Computed values

Crystal; Space group; System; Theory; Remark; Highest zone-center phonon [cm⁻¹]
Zn2Au2Ba3As4; P-3m1; +1.5% strain applied along the [1-100] axis; SevenNet-l3i5 (machine-learned potential); without LO-TO splitting; 168
B11 AuTi; -; +2.4% strain applied along the [001] axis; HSE06; without LO-TO splitting; 309
Al2In3AsSb4; R3m; -; r2SCAN; without LO-TO splitting; 349
tungstic oxide; Pbcm; -0.75% strain applied along the [100] axis; PBEsol; without LO-TO splitting; 1038